Computed values

## NbOCl$_{2}$Br (C2/m, monoclinic), under an applied pressure of 8 GPa
HSE06+D3(BJ) results
volume per atom: 18.9 Å^3/atom